Simulation summary

hybrid DFT (HSE06) gives Fr2H6Pd [Fm-3m] a theoretical largest Eg near the Fermi energy of 4.409 eV and a theoretical gap between the highest occupied and lowest unoccupied levels of 4.409 eV.
SOGGA11 gives mercury incorporated on the gallium sublattice in ordered In0.5Ga0.5S [I4/mcm] (1 out of 8) (remark: doubtful: it includes the strain energy of another functional's geometry) an energy of substitution of 1.50 eV.
PBEsol+D3 gives the (11-20) facet of Br6MgRbSb [P312] (7.1 Å thick film) a theoretical lowest direct bandgap of 2.954 eV.
PBEsol+U gives antimony incorporated on the selenium sublattice (site 5 of 6) in P2Rb2Se6Zn [P-1] (1 out of 24) a net spin magnetisation per cell of 1.002 μB and a maximum atom-resolved spin moment of 0.266 μB.
vdW-DF2 gives platinum incorporated on the magnesium sublattice (site 2 of 2) in Mg2O4Si [P-3m1] (x_Pt = 25%) (remark: doubtful) a theoretical largest Eg near the Fermi energy of 0.956 eV. Experiment gives undoped Mg2O4Si (forsterite, Pnma) a band gap of 8.7 eV (300 K, normal-incidence specular reflectance).
DFT (r2SCAN) predicts that a neutral arsenic vacancy (site 2 of 3) in Al7As3InP5 [Cm] (supercell size: 32 atoms) has a net spin magnetisation per cell of 0.972 μB and a maximum atom-resolved spin moment of 0.075 μB.
DD-RSH-CAM gives GeI4Pb [C2/m] a theoretical largest Eg near the Fermi energy of 3.014 eV and a theoretical gap between the highest occupied and lowest unoccupied levels of 3.014 eV.
hybrid DFT (HSE06) predicts that Mg4Au3In [R-3m] has a DOS within ~0.4 eV of EF of 0.252 states/eV per atom.
hybrid DFT (HSE06) gives copper incorporated on the silver sublattice in AgRh2Y5 [Fmmm] (1 out of 4) a DOS within ~0.4 eV of EF of 0.709 states/eV per atom.
hybrid DFT (HSE06) gives Sc2Zn [Pnma] a DOS within ~0.4 eV of EF of 0.401 states/eV per atom.
DFT-PBEsol predicts that MgMnO6Sc2 [R-3] has a hole effective mass mh* harmonically averaged over directions of 2.218 mₑ, a Voigt–Reuss–Hill shear modulus of 84.20 GPa, a VRH-averaged elastic modulus E of 211.0 GPa, a C11 of 303.5 GPa, a C12 of 122.8 GPa and a C13 of 63.04 GPa.
hybrid DFT (HSE06) gives the (100) facet of AlN6Sc4Y [C2/m] (9.5 Å thick film) an ionisation energy of 3.72 eV.
DFT-PBEsol gives the (110) facet of Heusler GaNi2Zr [Fm-3m] (6.4 Å thick film) a surface formation energy of 1.76 J m-2.
r2SCAN+D3(BJ) gives BiS2Sb3Se4 [Pm] an E_f of -0.34 eV per atom.
DFT-PBEsol predicts that the (110) facet of wolframite-type O4ScTa (7.3 Å thick film) has an ionisation energy of 6.81 eV.
optB86b-vdW gives MgPt3 [Cmmm] a DOS within ~0.4 eV of EF of 0.669 states/eV per atom.
hybrid DFT (HSE06) gives Be substituting for Pt in PtCu3 [Pm-3m] (1 in 8) (remark: doubtful: it includes the strain energy of another functional's geometry) an energy of substitution of 0.69 eV.
AM05 gives the (11-20) facet of HfP2Sb2Zr3 [P3m1] (3.8 Å thick film) (remark: doubtful: it includes the strain energy of another functional's geometry) a surface formation energy of 1.38 J m-2.
DFT (r2SCAN) gives CoGdSi3 [Fmm2] a DOS within ~0.4 eV of EF of 0.303 states/eV per atom, a spin polarization around the Fermi energy of 1.92 %, a Voigt–Reuss–Hill shear modulus of 79.27 GPa, a VRH-averaged elastic modulus E of 197.5 GPa, a maximum atom-resolved spin moment of 7.050 μB and a ν_VRH of 0.246.
DFT-PBEsol gives CCoCrFeY [Pmmm] an average volume per atom of 12.0 Å3/atom.
SevenNet-l3i5 (machine-learned potential) gives zinc incorporated on the indium sublattice in InKO2 [R-3m] (1 out of 7) an energy of substitution of 1.74 eV.
vdW-DF2 predicts that the (010) surface of La5Sn2Ge [Pbam] (12.7 Å film) has a DOS within ~0.2 eV of EF of 1.003 states/eV per atom.
DFT-PBEsol gives a neutral Nb vacancy in Cu3NbS3Se [R3m] (32-atom cell) a net spin magnetisation per cell of 1 μB and a maximum atom-resolved spin moment of 0.110 μB.
MACE-MPA-0 (machine-learned potential) gives VRh2Ga [I4/mmm] an E_f of -0.57 eV per atom.